Calculated properties

At the HSE06 on r²SCAN geometries level, GaN:Mg (P63mc, [Mg] = 2.7×10²¹ cm⁻³, 6.25% of Ga sites) (non-SOC calculation, ordered array of neutral impurities, host at its undoped r2SCAN lattice constants) (remark: not checked against measurements; unreliable, as the coarse k-mesh may polarize the carriers falsely) shows a minority-spin VBM minus majority-spin VBM of 0.442 eV and a conduction band edge spin splitting (minority minus majority) of 0.027 eV.